{"formula": "TaW3S7Se", "sg": "No. 8", "case": "W_i^0 center, 24-atom cell", "xc": "rVV10", "remark": "doubtful: the average over energy may be far from the value at the Fermi level itself, and can even change the other way", "density of states within about 0.4 eV of the Fermi level [states/eV per atom]": 0.242}
{"formula": "Nb3C", "sg": "No. 59", "xc": "MS0", "density of states within about 0.4 eV of the Fermi level [states/eV per atom]": 0.526}
{"formula": "bcc Ta", "case": "Cu_Ta center, 1 in 32", "xc": "HSE06", "remark": "doubtful", "density of states within about 0.4 eV of the Fermi level [states/eV per atom]": 0.981}
{"formula": "NbVNi", "sg": "No. 38", "case": "Zr_V center (site 1 of 3), 1 in 12", "xc": "BEEF-vdW", "density of states within about 0.4 eV of the Fermi level [states/eV per atom]": 1.184}
{"formula": "Pd3Si", "sg": "No. 82", "case": "Ag_Pd center (14-fold site), 8.33% Ag", "xc": "r2SCAN", "density of states within about 0.4 eV of the Fermi level [states/eV per atom]": 0.382}
{"formula": "La5Ag2Sn", "sg": "No. 140", "case": "V_Sn^0 center, 32-atom cell", "xc": "PBEsol", "density of states within about 0.4 eV of the Fermi level [states/eV per atom]": 1.280}
{"formula": "Ca2AgAl7", "sg": "No. 99", "xc": "r2SCAN", "density of states within about 0.4 eV of the Fermi level [states/eV per atom]": 0.232}
{"formula": "Ag3In2GaSe6", "sg": "No. 12", "xc": "SG4", "density of states within about 0.4 eV of the Fermi level [states/eV per atom]": 0.343, "energy of mixing from AgInSe2 and AgGaSe2 in the R-3m structure [meV/atom]": 5.853}
{"formula": "Ru3Al2B2", "sg": "Cmmm", "xc": "MS-B86bl", "density of states within about 0.4 eV of the Fermi level [states/eV per atom]": 0.392}
{"formula": "V15Mn", "sg": "No. 65", "case": "W_V center (site 1 of 7), 1 in 30", "xc": "r2SCAN-L", "density of states within about 0.4 eV of the Fermi level [states/eV per atom]": 1.471}
{"formula": "La5In3O", "sg": "Fmmm", "case": "Pb substituting for In (9-fold site), 1 in 12", "xc": "r2SCAN", "density of states within about 0.4 eV of the Fermi level [states/eV per atom]": 0.845}
{"formula": "YMnNi4", "sg": "No. 216", "case": "La_Y center, 1 in 4", "xc": "HSE06", "density of states within about 0.4 eV of the Fermi level [states/eV per atom]": 0.404, "spin polarisation near the Fermi level [%]": -37.35, "net spin moment of the cell [μB]": 23.79, "largest spin moment on one atom [μB]": 4.414}